crystal; space group; system; functional; remark; result
LaTaO4; #115; -; PBEsol; -; hole mass (harmonic mean over directions) 4.553 m_e
ordered Ga0.5Al0.5As; #8; -; vdW-DF-cx; -; hole mass (harmonic mean over directions) 0.173 m_e
YScAl2O6; #121; -; PBE; -; hole mass (harmonic mean over directions) 1.064 m_e
ordered Ti0.5Zr0.5O2; #4; keeping the HfZrO4 lattice; PBE; doubtful; hole mass (harmonic mean over directions) 1.652 m_e
KNaTiO3; #15; uniaxial strain ∥ [010]: -3%; PBEsol; doubtful; hole mass (harmonic mean over directions) 2.268 m_e
La2ScAlO6; #123; -; PBE; -; hole mass (harmonic mean over directions) 0.762 m_e
cubic In2O3; -; -; LDA; doubtful; hole mass (harmonic mean over directions) 7.996 m_e
ordered Ge0.5Si0.5O2; #65; uniaxial strain ∥ [100]: +1.6%; PBEsol; -; "hole mass (harmonic mean over directions) 1.290 m_e; energy relative to the unstrained cell 2.988 meV/atom; uniaxial stress, positive in tension 7.335 GPa"
W2Se3S; Cm; -3% biaxial strain in the (100) plane; PBE+D3(BJ); -; "hole mass (harmonic mean over directions) 1.006 m_e; energy relative to the unstrained cell 28.59 meV/atom; mean in-plane stress, positive in tension -8.226 GPa"
Pb2ZrGeN4; #8; -; GLLB-SC; -; hole mass (harmonic mean over directions) 0.966 m_e
ordered Sc0.5Ga0.25Al0.25N; #44; uniaxial strain ∥ [010]: +0.5%; PBEsol; -; "hole mass (harmonic mean over directions) 0.332 m_e; energy relative to the unstrained cell 0.210 meV/atom; uniaxial stress, positive in tension 1.436 GPa"
NbMnCoAl; #216; -; r2SCAN; doubtful; hole mass (harmonic mean over directions) 0.744 m_e
ordered Zr0.25Ti0.75O2; #21; ε = +1.5% along [010], all other strain components zero; PBEsol+U; doubtful; hole mass (harmonic mean over directions) 2.943 m_e
ordered W0.5Mo0.5S2; #187; +1.5% biaxial (0001) strain at constant perpendicular cell length; r2SCAN+rVV10; -; "hole mass (harmonic mean over directions) 0.666 m_e; energy relative to the unstrained cell 7.498 meV/atom; mean in-plane stress, positive in tension 4.299 GPa"
delafossite CuTaN2; #166; -; PBE; -; hole mass (harmonic mean over directions) 0.340 m_e
La5ScO9; Cm; -; PBEsol; doubtful; hole mass (harmonic mean over directions) 3.559 m_e
ottemannite Sn2S3; -; +1% (010) biaxial strain; rVV10; -; "hole mass (harmonic mean over directions) 0.750 m_e; energy relative to the unstrained cell 0.748 meV/atom; mean in-plane stress, positive in tension 0.477 GPa"
ordered Sr0.5Ca0.5ZrO3; #123; -; PBEsol; doubtful; hole mass (harmonic mean over directions) 1.244 m_e
YInGa2O6; P-3m1; -; PBEsol; -; hole mass (harmonic mean over directions) 1.957 m_e
CuCNO; #160; -; PBEsol; doubtful; hole mass (harmonic mean over directions) 1.776 m_e
LaSnAlTiO6; #216; uniaxial strain ∥ [111]: +1%; SCAN; doubtful: the cell isn't fully relaxed; "hole mass (harmonic mean over directions) 0.866 m_e; energy relative to the unstrained cell 1.058 meV/atom; uniaxial stress, positive in tension 3.205 GPa"
ordered Hf0.75Zr0.25O2; #15; -; LDA; doubtful; hole mass (harmonic mean over directions) 1.208 m_e
Ba4HfSnO8; C2/m; -; WC; doubtful; hole mass (harmonic mean over directions) 1.732 m_e
NaLiTa2O6; R32; -; PBEsol; -; hole mass (harmonic mean over directions) 2.329 m_e